Calculated properties

Calculations on Ge₆MoNb₂ (C222) with r2SCAN yield an elastic constant (C11) of 302 GPa, an elastic constant (C12) of 70.4 GPa, an elastic constant (C13) of 79.5 GPa, an elastic constant (C22) of 289 GPa, an elastic constant (C23) of 89.4 GPa and an elastic constant (C33) of 398 GPa.
With r2SCAN+rVV10, we obtain for AsBi₃Sc₄ (Cmmm) an elastic constant (C44) of 30.2 GPa, an elastic constant (C55) of 67.8 GPa and an elastic constant (C66) of 29.4 GPa.
With r2SCAN+rVV10, we obtain for GaLa₆Sb₂ (P6̄2m) (remark: metallic, and in good metals electrons carry most of the heat) a bulk over shear modulus of 1.94, a longitudinal sound speed of 3.59 km/s, a transverse sound speed of 1.98 km/s, a mean sound speed of 2.21 km/s, a Debye temperature of 205 K and a minimum lattice thermal conductivity of 0.41 W/(m K).
Calculations on Ga₁₂Mg₆Rh (R3̄) with r2SCAN yield a width of hyperbolic range of 0.00 eV and a mean interband ε2 from 800 to 2500 nm of 93.
With r2SCAN, we obtain for Cu₂O₅Se (C2/c) an electron mass (at 4° from the normal to the ab plane) of 1.2 m_e, an electron mass (along b) of 1.2 m_e and an electron mass (at 4° from a) of 3.1 m_e.
With r2SCAN, we obtain for CO₂Y₃ (Immm) a calculated band gap of 0.00 eV.
With r2SCAN, we obtain for K2Ga2Sb2O7 (P-3m1) a mean electron effective mass of 0.81 m_e.
With r2SCAN, we obtain for CoFe₂Sn (F4̄3m) a colour CIELAB (L*) of 81, a colour CIELAB (a*) of 3, a colour CIELAB (b*) of 8 and a colour CIELAB (C*) of 9.
With r2SCAN+rVV10, we obtain for C₁₂H₇CuF₅N (P1̄) a mean electron effective mass of 2.90 m_e.
With HSE06, we obtain for Cl₈KNp₂Rb (P1̄) a calculated least direct gap of 3.76 eV.
Calculations on CaO₄Ru (I4₁/amd) with r2SCAN yield a gap slope with pressure of -10.7 meV/GPa, a calculated gap slope with log volume of 0.81 eV, a calculated least direct gap slope with log volume of 0.32 eV, a log moment slope with log volume of 0.08 and a hydrostatic bulk modulus of 75.9 GPa.
Calculations on Au₂BaZn₂ (P4/nmm) with r2SCAN yield an absorption of a small sphere in water (400 to 700 nm) of 20 μm²/μm³ and an absorption of a small sphere in water (700 to 1350 nm) of 5.1 μm²/μm³.
With r2SCAN, we obtain for AgLa₄N (Pmmn) a states at the Fermi level of 0.98 per eV per atom.
Calculations on AsBiCs₄Na₂ (P6̄m2) with r2SCAN+rVV10 yield a mean Bader charge (Cs) of 0.61 e, a mean Bader charge (Na) of 0.75 e, a mean Bader charge (Bi) of -1.94 e and a mean Bader charge (As) of -1.98 e.
Calculations on CePtSi (I4₁md) with r2SCAN yield a formation energy of -1.21 eV/atom.
With r2SCAN, we obtain for ordered Zr₀.₂Ti₀.₈ (I4/m) a resistivity times mean free path along worst axis of 14.8 ×10⁻¹⁶ Ω m².